{"formula": "MgCuO2", "sg": "No. 141", "case": "(001) slab, 6.8 Å thick layer", "xc": "PW91", "calculated VBM–CBM gap [eV]": 0.00}